Simulation summary

According to PET-OMat-S (machine-learned potential), Fe4Mn3Ni (#47) has a G_H of 53.93 GPa, a Hill-averaged Young's modulus of 145.6 GPa, a polycrystalline Poisson's ratio ν (Hill average) of 0.350, a longitudinal sound velocity v_l (polycrystalline) of 5.313 km/s, a polycrystalline shear wave velocity of 2.552 km/s and a Debye temperature Θ_D from the average sound velocity of 381.8 K.
According to GGA-PBEsol, Ag2Cu2TiS4 (#121) has a G_H of 26.62 GPa, a Hill-averaged Young's modulus of 71.35 GPa, an elastic stiffness constant C11 of 115.1 GPa, an elastic stiffness constant C12 of 47.57 GPa and an elastic stiffness constant C13 of 59.14 GPa.
According to r²SCAN, cadmium indium oxide (#160) has a G_H of 46.32 GPa, a Hill-averaged Young's modulus of 125.8 GPa, an elastic stiffness constant C11 of 223.2 GPa, an elastic stiffness constant C12 of 116.1 GPa and an elastic stiffness constant C13 of 106.8 GPa.
According to MACE-MPA-0 (machine-learned potential), Ta3W2Mo3 (#47) has a G_H of 100.1 GPa, a Hill-averaged Young's modulus of 270.5 GPa, a polycrystalline Poisson's ratio ν (Hill average) of 0.351, a longitudinal sound velocity v_l (polycrystalline) of 5.400 km/s, a polycrystalline shear wave velocity of 2.588 km/s and a Debye temperature Θ_D from the average sound velocity of 339.4 K.
According to EAM (force field), TaPt7 (#12) has a G_H of 42.51 GPa, a Hill-averaged Young's modulus of 120.4 GPa, a polycrystalline Poisson's ratio ν (Hill average) of 0.416, a longitudinal sound velocity v_l (polycrystalline) of 3.776 km/s, a polycrystalline shear wave velocity of 1.429 km/s and a Debye temperature Θ_D from the average sound velocity of 193.9 K.
At the AM05 level, BaPb3S4 (P4/mmm) (remark: doubtful: the cell is unstable against strain in DFT) shows a G_H of 28.03 GPa, a Hill-averaged Young's modulus of 71.87 GPa, an elastic stiffness constant C11 of 94.97 GPa, an elastic stiffness constant C12 of 56.52 GPa, an elastic stiffness constant C13 of 16.15 GPa and an elastic stiffness constant C33 of 127.7 GPa.
According to PET-OMAD-S+D3(BJ) (machine-learned potential), Sb2S7 (#2) has a G_H of 10.58 GPa, a Hill-averaged Young's modulus of 27.18 GPa and a polycrystalline Poisson's ratio ν (Hill average) of 0.285.
According to MACE-MPA-0 (machine-learned potential), Li5BiO5 (#12) has a G_H of 50.83 GPa, a Hill-averaged Young's modulus of 126.1 GPa, a polycrystalline Poisson's ratio ν (Hill average) of 0.240, a longitudinal sound velocity v_l (polycrystalline) of 5.815 km/s, a polycrystalline shear wave velocity of 3.399 km/s and a Debye temperature Θ_D from the average sound velocity of 503.0 K.
At the GGA-PBEsol level, Ir7Ga (#225) shows a G_H of 191.0 GPa, a Hill-averaged Young's modulus of 484.9 GPa, an elastic stiffness constant C11 of 540.2 GPa, an elastic stiffness constant C12 of 255.2 GPa, an elastic stiffness constant C44 of 232.4 GPa and a polycrystalline Poisson's ratio ν (Hill average) of 0.269.
According to PET-OMat-S (machine-learned potential), CaC2-type barium dioxide has a G_H of 33.76 GPa, a Hill-averaged Young's modulus of 86.51 GPa, an elastic stiffness constant C11 of 123.5 GPa, an elastic stiffness constant C12 of 56.09 GPa, an elastic stiffness constant C13 of 31.88 GPa and an elastic stiffness constant C33 of 111.6 GPa.
At the MACE-MPA-0 (machine-learned potential) level, ordered Sn0.2Ge0.2Si0.6 (#12) shows a G_H of 33.70 GPa, a Hill-averaged Young's modulus of 87.45 GPa, a polycrystalline Poisson's ratio ν (Hill average) of 0.298, a calculated Vickers hardness (empirical relation) of 5.088 GPa, a longitudinal sound velocity v_l (polycrystalline) of 5.488 km/s and a polycrystalline shear wave velocity of 2.946 km/s.
At the PET-OMat-S+D3(BJ) (machine-learned potential) level, Sr3PbS4 (#123) shows a G_H of 32.55 GPa, a Hill-averaged Young's modulus of 81.00 GPa, an elastic stiffness constant C11 of 93.81 GPa, an elastic stiffness constant C12 of 47.94 GPa, an elastic stiffness constant C13 of 16.15 GPa and an elastic stiffness constant C33 of 126.8 GPa.
According to PET-OMat-S (machine-learned potential), ZrAgGe (#139) has a G_H of 55.36 GPa, a Hill-averaged Young's modulus of 141.8 GPa, an elastic stiffness constant C11 of 176.4 GPa, an elastic stiffness constant C12 of 109.4 GPa, an elastic stiffness constant C13 of 57.95 GPa and an elastic stiffness constant C33 of 174.9 GPa.
According to GGA-PBEsol, Mg2LaTaO6 (#148) has a G_H of 79.14 GPa, a Hill-averaged Young's modulus of 203.3 GPa, an elastic stiffness constant C11 of 275.0 GPa, an elastic stiffness constant C12 of 113.8 GPa and an elastic stiffness constant C13 of 93.41 GPa.
At the SevenNet-0 (machine-learned potential) level, SrAu2GeS2Se2 (#18) (P21212 ordered phase, 54% dissimilar pairs) shows a G_H of 5.85 GPa, a Hill-averaged Young's modulus of 15.41 GPa, an ω_max(Γ) of the simulation cell of 296.9 cm^-1, a polycrystalline Poisson's ratio ν (Hill average) of 0.318, a longitudinal sound velocity v_l (polycrystalline) of 1.910 km/s and a polycrystalline shear wave velocity of 0.986 km/s.
According to SevenNet-0 (machine-learned potential), Tl2LiTiCl6 (P-3m1) has a G_H of 4.70 GPa, a Hill-averaged Young's modulus of 12.30 GPa, an elastic stiffness constant C11 of 19.49 GPa, an elastic stiffness constant C12 of 7.91 GPa, an elastic stiffness constant C13 of 3.54 GPa and an elastic stiffness constant C33 of 27.11 GPa.
According to PET-OMAD-S (machine-learned potential), Pb2MgSn2S5 (#166) has a G_H of 27.93 GPa, a Hill-averaged Young's modulus of 72.37 GPa, an elastic stiffness constant C11 of 88.33 GPa, an elastic stiffness constant C12 of 35.57 GPa, an elastic stiffness constant C13 of 48.95 GPa and an elastic stiffness constant C33 of 89.16 GPa.
At the r²SCAN+rVV10 level, tritin tetraoxide (#14) shows a G_H of 34.53 GPa, a Hill-averaged Young's modulus of 81.30 GPa and a polycrystalline Poisson's ratio ν (Hill average) of 0.177.
At the PET-MAD-S 1.6 (machine-learned potential) level, AuGa (#62) shows a G_H of 24.85 GPa, a Hill-averaged Young's modulus of 68.47 GPa, a polycrystalline Poisson's ratio ν (Hill average) of 0.378, a longitudinal sound velocity v_l (polycrystalline) of 3.188 km/s, a polycrystalline shear wave velocity of 1.413 km/s and a Debye temperature Θ_D from the average sound velocity of 181.9 K.
According to PET-OMat-S (machine-learned potential), Ti6Cd2P (#189) has a G_H of 31.94 GPa, a Hill-averaged Young's modulus of 86.68 GPa, an elastic stiffness constant C11 of 147.9 GPa, an elastic stiffness constant C12 of 77.07 GPa, an elastic stiffness constant C13 of 86.26 GPa and an elastic stiffness constant C33 of 116.7 GPa.
At the SevenNet-l3i5 (machine-learned potential) level, MgAl2SiO6 (#146) shows a G_H of 128.4 GPa, a Hill-averaged Young's modulus of 320.9 GPa, an elastic stiffness constant C11 of 408.4 GPa, an elastic stiffness constant C12 of 149.1 GPa, an elastic stiffness constant C13 of 99.72 GPa and an elastic stiffness constant C33 of 411.4 GPa.
At the r²SCAN level, zinc telluride (#181) shows a G_H of 30.84 GPa, a Hill-averaged Young's modulus of 77.79 GPa, an elastic stiffness constant C11 of 91.87 GPa, an elastic stiffness constant C12 of 29.88 GPa and an elastic stiffness constant C13 of 37.12 GPa. In experiments on ZnTe (F-43m), the shear modulus is 23.5 GPa and the Young's modulus is 61.3 GPa (bulk sample, nanoindentation).
At the EAM (force field) level, Co4PtPd4 (#139) shows a G_H of 65.01 GPa, a Hill-averaged Young's modulus of 176.4 GPa, an elastic stiffness constant C11 of 311.1 GPa, an elastic stiffness constant C12 of 121.2 GPa, an elastic stiffness constant C13 of 181.5 GPa and an elastic stiffness constant C33 of 262.6 GPa.
According to SevenNet-l3i5 (machine-learned potential), Rb3TeO3F3 (R3) (on the lattice of Cs3TeO3F3) has a G_H of 8.50 GPa, a Hill-averaged Young's modulus of 21.23 GPa, an elastic stiffness constant C11 of 27.86 GPa, an elastic stiffness constant C12 of 9.88 GPa, an elastic stiffness constant C13 of 9.01 GPa and an elastic stiffness constant C33 of 18.43 GPa.